Computed values

Task: estimate the optB88-vdW//r²SCAN+rVV10 result for the reaction O-H* + Ru(cymene)(chd) → O-Ru(chd)(cymene·H)* (Ru(cymene)(chd) = (1,3-cyclohexadiene)(p-cymene)ruthenium) at a full inhibitor layer of bis(dimethylamino)dimethylsilane (bound by SiMe2(NMe2)2 + H* → SiC4H12N* + C2H7N; 2.1 per nm²) on OH-terminated amorphous SiO2 (4.1 OH nm⁻²) (A = 1.45 nm² per cell) (remark: not checked against measurements; from a constrained structure, not a true saddle; one patch of a glass that a learned potential made; the slab has a lower form).
Answer: ΔETS (vs. separated reactants) 1.01 eV, activation barrier from the adsorbed state 2.18 eV and change in transition-state energy due to the inhibitor (inhibited − uninhibited, most favorable site on each) 1.08 eV